First-principles data

Compound, Space group, Case, Theory, Remark, Result
tetragonal PdRh₂Si₂, P4/mbm, "neutral silicon-on-rhodium antisite, 30-atom supercell", HSE, -, electronic density of states near the Fermi level (within about 0.4 eV) 0.229 states/eV per atom
rhombohedral Al₂IrLa, R3m, -, DFT-LDA, -, electronic density of states near the Fermi level (within about 0.4 eV) 0.704 states/eV per atom
L12 NbRu3, Pm-3m, "Sc substituting for Nb, 1 in 8", r2SCAN+rVV10, -, electronic density of states near the Fermi level (within about 0.4 eV) 1.096 states/eV per atom
tetragonal Ag₂ScSr, P4/mmm, -, TM, -, electronic density of states near the Fermi level (within about 0.4 eV) 0.813 states/eV per atom
Mg7TiH16, Fm-3m, "neutral Ti-on-Mg antisite (site 2 of 2), 24-atom cell", GGA-PBEsol, -, electronic density of states near the Fermi level (within about 0.4 eV) 0.175 states/eV per atom; net magnetic moment of the simulation cell (spin only) 1.576 μB; largest local magnetic moment (spin contribution) 0.383 μB
monoclinic Cu₄Pd, C2/m, "neutral vacant palladium site, 30-atom supercell", HSE, -, electronic density of states near the Fermi level (within about 0.4 eV) 0.229 states/eV per atom
V3Ta2NbC6, P4mm, -, optPBE-vdW, -, electronic density of states near the Fermi level (within about 0.4 eV) 0.488 states/eV per atom
γ′-AlNi₃, -, "iron substitutional on aluminum, 25% Fe substitution", GGA-PBEsol, -, electronic density of states near the Fermi level (within about 0.4 eV) 0.872 states/eV per atom; spin polarization near the Fermi level -27.39 %; net magnetic moment of the simulation cell (spin only) 6.952 μB; largest local magnetic moment (spin contribution) 2.837 μB
tetragonal Y₈Ge₅Te, I4̄, -, HSE12s, -, electronic density of states near the Fermi level (within about 0.4 eV) 0.633 states/eV per atom
monoclinic GaTi₅, P2/m, -, WC, -, electronic density of states near the Fermi level (within about 0.4 eV) 1.309 states/eV per atom
monoclinic Au₂ClF₃, C2, -, optB88-vdW, -, electronic density of states near the Fermi level (within about 0.4 eV) 0.427 states/eV per atom; mixing energy relative to AuF₂ and AuCl₂ in the Cmce structure -3.487 meV per atom
MoSi2-type PdTi₂, I4/mmm, "arsenic substitutional on palladium, site fraction 1/9", HSE, -, electronic density of states near the Fermi level (within about 0.4 eV) 0.524 states/eV per atom
cubic CrNaF₆, Fm3̄m, -, GGA-PBEsol, "doubtful: the average over energy may be far from the value at the Fermi level itself, and can even change the other way", electronic density of states near the Fermi level (within about 0.4 eV) 0.520 states/eV per atom
rhombohedral RhCo₂PdO₆, R3, -, GGA-PBEsol, -, electronic density of states near the Fermi level (within about 0.4 eV) 0.475 states/eV per atom; spin polarization near the Fermi level 15.48 %; largest local magnetic moment (spin contribution) 0.378 μB
Ti4ZnN2, Cmcm, "neutral Zn-on-Ti antisite (14-fold site), 42-atom cell", r²SCAN, -, electronic density of states near the Fermi level (within about 0.4 eV) 0.453 states/eV per atom
tetragonal InPt₄La₂Si₃, P4̄m2, -, BEEF-vdW, -, electronic density of states near the Fermi level (within about 0.4 eV) 0.543 states/eV per atom
hexagonal Zn₄Mg₆Ba, P6̄m2, -, HSE, doubtful, electronic density of states near the Fermi level (within about 0.4 eV) 0.336 states/eV per atom
trigonal Mn₈WNb₃, P3m1, "iron substitutional on manganese (site 2 of 4), site fraction 1/24", HSE, doubtful: the cell isn't fully relaxed, electronic density of states near the Fermi level (within about 0.4 eV) 0.541 states/eV per atom; spin polarization near the Fermi level 35.48 %; net magnetic moment of the simulation cell (spin only) 70.99 μB; largest local magnetic moment (spin contribution) 3.884 μB
monoclinic Sb₄As₂TeSe₃, Cm, -, r2SCAN+D3(BJ), -, electronic density of states near the Fermi level (within about 0.4 eV) 0.081 states/eV per atom; mixing energy relative to Sb₂AsTe₂ and Sb₂AsSe₂ in the C2/m structure 12.15 meV per atom
trigonal V₃TiC₂Ge₂, P3m1, -, r²SCAN, -, electronic density of states near the Fermi level (within about 0.4 eV) 0.570 states/eV per atom
Sc3ZnAl3Ge2, P31m, "neutral Ge vacancy, 27-atom cell", r2SCAN+SOC, -, electronic density of states near the Fermi level (within about 0.4 eV) 0.508 states/eV per atom
monoclinic In₅Co₂Zr₂Hf₂, P2/m, -, r2SCAN+rVV10, -, electronic density of states near the Fermi level (within about 0.4 eV) 0.487 states/eV per atom
hexagonal AmRbCO₅, P6₃/mmc, "neutral vacant carbon site, 48-atom supercell", LDA+U, doubtful, electronic density of states near the Fermi level (within about 0.4 eV) 0.175 states/eV per atom; spin polarization near the Fermi level 60.40 %
HfNbTi2C4, P-1, -, HSE, -, electronic density of states near the Fermi level (within about 0.4 eV) 0.175 states/eV per atom
La5Cu4P4O4Cl2, I4/mmm, "neutral Cl-on-Cu antisite, 38-atom cell", HISS, "doubtful: the cell, or its vacuum, may be too small for this result", electronic density of states near the Fermi level (within about 0.4 eV) 0.125 states/eV per atom
hexagonal Bi₃In₃Zr₁₀, P6̄2m, "neutral nitrogen interstitial defect, 32-atom supercell", HSE, -, electronic density of states near the Fermi level (within about 0.4 eV) 0.501 states/eV per atom
In3Al5P6Sb2, Cm, "neutral Cu interstitial, 48-atom cell", r2SCAN+SOC, doubtful: a label or description may not fit the structure that was computed, electronic density of states near the Fermi level (within about 0.4 eV) 0.065 states/eV per atom
MoAl4, Cm, -, vdW-DF2, -, electronic density of states near the Fermi level (within about 0.4 eV) 0.381 states/eV per atom
rhombohedral Ge₇Si₅C₂, R3m, "neutral vacant silicon site (next to 4 Ge), 42-atom supercell", HSE, -, electronic density of states near the Fermi level (within about 0.4 eV) 0.134 states/eV per atom
trigonal AlCr₈Ta₂Hf, P3m1, "neutral vacant tantalum site (next to 3 Al, 12 Cr and 1 Ta), 36-atom supercell", LAK, -, electronic density of states near the Fermi level (within about 0.4 eV) 0.809 states/eV per atom
tetragonal Mo₄W₃, I4/mmm, "neutral vacant tungsten site (next to 4 Mo and 4 W), 35-atom supercell", SCAN+rVV10, -, electronic density of states near the Fermi level (within about 0.4 eV) 0.533 states/eV per atom
triclinic Nb₅Ta₃As₃P₅, P1, -, HISS, -, electronic density of states near the Fermi level (within about 0.4 eV) 0.126 states/eV per atom